When the reaction O-H* + Mo(C6H6)2 → O-Mo(C6H6)(C6H6·H)* at a full inhibitor layer of bis(dimethylamino)dimethylsilane (bound by SiMe2(NMe2)2 + H* → SiC4H12N* + C2H7N; 2.1 per nm²) on a-SiO2 (4.1 OH/nm²) (1.45 nm² cell) is calculated with ωB97M-V//r2SCAN+rVV10 (remark: not checked against measurements; one patch of a glass that a learned potential made; the slab has a lower form), the activation barrier (from the adsorbed state) is 2.73 eV. When the etch step (*Si)2(*SiH)SiH + Br2(g) → (*Si)2SiHBr + *SiHBr (Br2 breaking the Si-Si dimer bond) on Si(100)(2×1)-H, one H atop each dimer atom (1.18 nm² cell) is calculated with r2SCAN+rVV10 (remark: this method missed its lab check on barriers; a lower path may exist), the activation barrier (from the adsorbed state) is 0.41 eV, the transition-state energy (relative to the separated reactants) is 0.04 eV, the reverse barrier is 2.70 eV and the overall barrier (largest rise from any state to a later one) is 0.41 eV. When the reaction C3H7Cl2OSi* + H2O → C3H8Cl2OSi + OH* at a full inhibitor layer of trichloro(propyl)silane (bound by Si(nPr)Cl3 + H* → SiC3H7Cl2* + HCl; 2.5 per nm²) on amorphous HfO2 with 6.7 OH per nm² (1.19 nm² cell) is calculated with optB88-vdW//r2SCAN+rVV10 (remark: r2SCAN+rVV10 missed its lab check on layers' densities and losses; one patch of a glass that a learned potential made), the activation barrier (from the adsorbed state) is 0.97 eV, the transition-state energy (relative to the separated reactants) is 0.26 eV, the reaction energy (from the separated reactants to the adsorbed products) is 0.11 eV, the reaction energy (from the separated reactants to the separated products) is 1.08 eV and the desorption energy of the gaseous product is 0.97 eV. When the reaction SiMe3(NMe2) → C5H14NSi* + H* (by C-H scission; SiMe3(NMe2) = (dimethylamino)trimethylsilane) on clean Ru(10-10) surface (0.92 nm² cell) is calculated with RPBE//r2SCAN+rVV10 (remark: r2SCAN+rVV10 missed its lab check on barriers; its electronic state is in doubt; r2SCAN+rVV10's magnetism here may be an artefact), the activation barrier (from the adsorbed state) is 0.44 eV and the transition-state energy (relative to the separated reactants) is 0.60 eV. We ran r2SCAN+rVV10 on the reaction N-H* + Hf(NO3)4 → N-Hf(NO3)3* + HNO3 on β-Si3N4(0001) with mixed OH/NH termination (6.0 and 6.0 groups per nm², respectively) (1.50 nm² cell) (remark: this method missed its lab check on barriers; includes a surface proton's move; other bonds change too; the slab has a lower form) and found that its activation barrier (from the adsorbed state) is 2.34 eV. When the reaction O-H* + TiCl4 → O-TiCl3* + HCl (first ligand exchange) on a-Ta2O5 with 4.7 OH/nm² (1.27 nm² cell) is calculated with r2SCAN+rVV10 (remark: this method missed its lab check on barriers; a lower path may exist; one patch of a glass that a learned potential made), the activation barrier (from the adsorbed state) is 0.63 eV, the transition-state energy (relative to the separated reactants) is -0.60 eV, the reverse barrier (from the adsorbed products) is 0.50 eV and the overall barrier (largest rise from any state to a later one, desorption included) is 0.63 eV. We ran HSE06-D3(BJ)//r2SCAN+rVV10 on the reaction CH3* + H* → CH4(g) (recombinative desorption) at two bonded surface atoms (Ge-CH3 and Sn-H) on otherwise hydrogen-terminated Ge(110) surface (1.36 nm² cell) (remark: r2SCAN+rVV10 missed its lab check on barriers; a higher saddle may lie on the way; the surface rearranged as it relaxed) and found that its activation barrier is 2.20 eV and its reverse barrier (from the adsorbed products) is 1.78 eV. We ran RPBE//r2SCAN+rVV10 on the reaction Br* + H* → HBr(g) (recombinative desorption) at the two atoms of the upper terrace's last dimer (Ge-Br and Ge-H) on Si(001)-(2×1) with SB steps having rebonded edges and H passivation away from the reaction site (4.73 nm² cell) (remark: r2SCAN+rVV10 missed its lab check on barriers; a lower path may exist; the saddle may be that of another motion) and found that its activation barrier is 1.73 eV, its reverse barrier (from the adsorbed products) is 0.00 eV and its overall barrier (largest rise from any state to a later one, desorption included) is 1.73 eV.